Simulation summary

At the DFT (r2SCAN) level, MgRu$_2$Al$_3$ (P4/mmm) shows a density of states within about 0.2 eV of the Fermi level of 0.213 states/eV per atom, a Drude plasma energy (mean over directions) of 4.365 eV, a Drude plasma energy (in the basal plane) of 4.749 eV, a Drude plasma energy (along c) of 3.473 eV, a resistivity times mean free path, ρλ (mean over directions) of 18.75 10⁻¹⁶ Ω m² and a resistivity times mean free path, ρλ (in the basal plane) of 15.91 10⁻¹⁶ Ω m².